PBE0@PBE predicts that zinc-blende GaN (space group F-43m) has a calculated direct gap E_g,dir of 3.387 eV. Experimentally, it has a band gap of 3.27 eV (zincblende, direct). PBE predicts that Hf4As2O4BrCl (space group P1, No. 1) has a density of 8.758 g/cm³, an average distance from each atom to its closest neighbor of 2.257 Å, a lattice parameter along the a axis of 5.731 Å, a b lattice parameter of 5.780 Å, a cell length c of 5.978 Å and a mean nearest-neighbour (NN) distance of chlorine for a coordination number of 3 of 2.729 Å. SCAN predicts that In substituting for Ge (site 3 of 5) in Ge5SiN8 (space group Pm) (10% In) has a calculated largest E_g near the Fermi energy of 1.937 eV and a calculated energy separation between the highest filled and lowest empty states of 0.100 eV. PBE gives a neutral In-on-Sb antisite (site 3 of 4) in In5AlSb6 (space group Pmm2, No. 25) (calculated in a cell of 24 atoms) (remark: doubtful) a net spin magnetization integrated over the cell of 0.161 μ_B and a maximum spin magnetic moment on a single atom of 0.034 μ_B. r2SCAN predicts that the (11-20) surface of ThPb (space group R-3m) (3.5 Å film) has a work function of 3.29 eV. PBE+D3(BJ) gives a substitutional In impurity at the W site in NbWSe4 (space group P-6m2, No. 187) (substitution level 1/4) a substitution energy of 3.67 eV. PBEsol predicts that the (11-20) surface of γ-MoC (space group P-6m2) (4.3 Å film) has an E_surf of 3.79 J m⁻². PBE predicts that Co2AlBi (space group P21) has a V/N of 15.2 Å3/atom. PBE+D3(BJ) gives a sheet of Mg2ZnCl6 (space group C2/m) (1 layer) a formation enthalpy of -1.68 eV/atom. PBE gives cubic strontium difluoride (space group Fm-3m, No. 225) a lattice parameter along the a axis of 5.863 Å, a density of 4.141 g/cm³, an average distance from each atom to its closest neighbor of 2.539 Å and a minimum interatomic distance of 2.539 Å. Experimentally, it has a = 5.8 Å (300 K) and a density of 4.24 g/cm³ (fluorite). PBEsol predicts that the (10-10) surface of Ni2In3 (space group P-3m1) (11.3 Å film) has an average distance from each atom to its closest neighbor of 2.570 Å, a film thickness measured between the outermost atomic centers of 10.16 Å and a minimum interatomic distance of 2.468 Å. RPBE gives SiGe3N4O2 (space group P1, No. 1) an effective mass of electrons of 0.42 m₀. HSE06+D3(BJ) gives a neutral In vacancy (site 1 of 3) in ordered In0.5Ga0.5N (space group P3m1, No. 156) (calculated in a cell of 36 atoms) a net spin magnetization integrated over the cell of 3 μ_B and a maximum spin magnetic moment on a single atom of 0.574 μ_B. PBEsol gives Al4PSb2As (space group I-4) (remark: doubtful) a total (electronic + ionic) dielectric constant of 12.5. PBE gives a (10-10)-oriented surface of CuAl3 (space group P-3m1, No. 164) (slab thickness = 4.8 Å) a work function of 4.23 eV. PBE gives ordered Cd0.75Zn0.25Te (space group P-43m, No. 215) a lattice parameter along the a axis of 6.486 Å.